At the r²SCAN level, hexagonal Ce2Zn17 (P6_3/mmc, #194) shows an average net Bader charge per Ce atom of 1.37 e and an average net Bader charge per Zn atom of -0.16 e.

At the r²SCAN level, tetragonal LiYOTe (P4/nmm, #129) shows an average net Bader charge per Li atom of 0.86 e, an average net Bader charge per Y atom of 2.16 e, an average net Bader charge per O atom of -1.44 e and an average net Bader charge per Te atom of -1.57 e.

At the r²SCAN+U level, KNaCuP2O7 (P21/c) shows an average net Bader charge per K atom of 0.89 e, an average net Bader charge per Na atom of 0.90 e, an average net Bader charge per Cu atom of 1.30 e, an average net Bader charge per P atom of 3.85 e and an average net Bader charge per O atom of -1.54 e.

According to r²SCAN, tetragonal TbRu2Ge2 (I4/mmm, #139) has an average net Bader charge per Tb atom of 1.70 e, an average net Bader charge per Ru atom of -0.65 e and an average net Bader charge per Ge atom of -0.20 e.

According to r²SCAN, monoclinic HfZrTiNiPd3As4 (Pm, #6) has an average net Bader charge per Hf atom of 1.78 e, an average net Bader charge per Zr atom of 1.62 e, an average net Bader charge per Ti atom of 1.44 e, an average net Bader charge per Ni atom of -0.15 e, an average net Bader charge per Pd atom of -0.45 e and an average net Bader charge per As atom of -0.83 e.

At the r²SCAN+rVV10 level, rhombohedral BaSrPdAl (R3m, #160) shows an average net Bader charge per Ba atom of 0.86 e, an average net Bader charge per Sr atom of 0.87 e, an average net Bader charge per Pd atom of -2.27 e and an average net Bader charge per Al atom of 0.53 e.

At the r²SCAN level, orthorhombic Sc3Fe (Immm, #71) shows an average net Bader charge per Sc atom of 0.92 e and an average net Bader charge per Fe atom of -2.75 e.

At the r²SCAN level, Mo3Rh3Pd2 (Immm) shows an average net Bader charge per Mo atom of 0.79 e, an average net Bader charge per Rh atom of -0.54 e and an average net Bader charge per Pd atom of -0.36 e.

At the r²SCAN level, hexagonal Mg2Ni shows an average net Bader charge per Mg atom of 1.39 e and an average net Bader charge per Ni atom of -2.78 e.

At the r²SCAN+rVV10 level, monoclinic PaSnI6 (C2/m, #12) shows an average net Bader charge per Pa atom of 2.08 e, an average net Bader charge per Sn atom of 1.02 e and an average net Bader charge per I atom of -0.52 e.

According to r²SCAN, orthorhombic Li2AgRuF8 (Cmmm, #65) has an average net Bader charge per Li atom of 0.93 e, an average net Bader charge per Ag atom of 1.16 e, an average net Bader charge per Ru atom of 2.31 e and an average net Bader charge per F atom of -0.67 e.

According to r²SCAN+rVV10, Nb3SI3Br3Cl (P3m1) has an average net Bader charge per Nb atom of 1.48 e, an average net Bader charge per S atom of -0.89 e, an average net Bader charge per I atom of -0.44 e, an average net Bader charge per Br atom of -0.51 e and an average net Bader charge per Cl atom of -0.70 e.

According to r²SCAN, Zr2Pd4In3 (P-3m1) has an average net Bader charge per Zr atom of 1.63 e, an average net Bader charge per Pd atom of -0.95 e and an average net Bader charge per In atom of 0.18 e.

At the r²SCAN+U level, rhombohedral CsLi2CeCl6 (R-3, #148) shows an average net Bader charge per Cs atom of 0.90 e, an average net Bader charge per Li atom of 0.92 e, an average net Bader charge per Ce atom of 2.09 e and an average net Bader charge per Cl atom of -0.81 e.

According to r²SCAN, tetragonal ScMg3Ni4 (P4/mmm, #123) has an average net Bader charge per Sc atom of 1.46 e, an average net Bader charge per Mg atom of 1.56 e and an average net Bader charge per Ni atom of -1.53 e.

According to r²SCAN+rVV10, AlCl3 (C2/m) has an average net Bader charge per Al atom of 2.47 e and an average net Bader charge per Cl atom of -0.82 e.

At the r²SCAN level, tetragonal SrCu6P2 (P4/mmm, #123) shows an average net Bader charge per Sr atom of 1.46 e, an average net Bader charge per Cu atom of 0.07 e and an average net Bader charge per P atom of -0.95 e.

According to r²SCAN, tetragonal MgZnGa6 (P4/mmm, #123) has an average net Bader charge per Mg atom of 1.56 e, an average net Bader charge per Zn atom of 0.13 e and an average net Bader charge per Ga atom of -0.28 e.

According to r²SCAN, Ti8In4BN3 (P-3m1) has an average net Bader charge per Ti atom of 1.41 e, an average net Bader charge per In atom of -0.85 e, an average net Bader charge per B atom of -1.96 e and an average net Bader charge per N atom of -1.97 e.

According to r²SCAN, orthorhombic MgIrSi (Pnma, #62) has an average net Bader charge per Mg atom of 1.64 e, an average net Bader charge per Ir atom of -2.34 e and an average net Bader charge per Si atom of 0.70 e.

At the r²SCAN level, trigonal LiSmCu2P2 (P-3m1, #164) shows an average net Bader charge per Li atom of 0.86 e, an average net Bader charge per Sm atom of 1.66 e, an average net Bader charge per Cu atom of 0.05 e and an average net Bader charge per P atom of -1.31 e.

At the r²SCAN+rVV10 level, monoclinic Y4GeSb2As (P2/m, #10) shows an average net Bader charge per Y atom of 1.73 e, an average net Bader charge per Ge atom of -1.86 e, an average net Bader charge per Sb atom of -1.62 e and an average net Bader charge per As atom of -1.83 e.

According to r²SCAN, Sc12RhIn3 (P4/mmm) has an average net Bader charge per Sc atom of 0.91 e, an average net Bader charge per Rh atom of -3.16 e and an average net Bader charge per In atom of -2.38 e.

According to r²SCAN+U, monoclinic Cu(BF4)F (C2/c, #15) has an average net Bader charge per Cu atom of 1.50 e, an average net Bader charge per B atom of 2.52 e and an average net Bader charge per F atom of -0.81 e.